Computed values

1. CdSiN2 [P3m1]: GGA-PBE (remark: doubtful) VRH shear modulus G 61.25 GPa, Young's modulus (Voigt–Reuss–Hill average) 159.5 GPa, elastic stiffness coefficient c11 200.3 GPa, elastic stiffness coefficient c12 87.14 GPa, elastic stiffness coefficient c13 77.31 GPa, elastic stiffness coefficient c33 352.9 GPa
2. Sc4Se3S [#221]: rev-vdW-DF2 formation enthalpy -1.8 eV per atom